Calculated properties

NaYPb2O6 (P4/mmm), at 4 GPa; GGA-PBEsol (remark: doubtful); density of states within about 0.2 eV of the Fermi level 0.047 states/eV per atom